a (100)-oriented orthorhombic Ge1 Si5 surface in Imm2 (film thickness: 7.8 Å, termination: H) was studied in DFT (LDA), where its calculated smallest direct gap equals 1.088 eV.